First-principles data

Crystal & Symmetry & Case & Functional & Result \\
\hline
Gd1 Ni5 & P6/mmm & - & TPSS & density of states within about 0.2 eV of the Fermi energy 0.954 states/eV per atom; spin polarization around the Fermi energy -24.68 %; maximum local spin moment 6.684 μB \\
orthorhombic NiGe & - & biaxial ε$_∥$ = +1%, (001) plane & vdW-DF-C09 & density of states within about 0.2 eV of the Fermi energy 0.302 states/eV per atom; elastic strain energy 1.752 meV/atom; mean in-plane stress (negative in compression) 2.278 GPa \\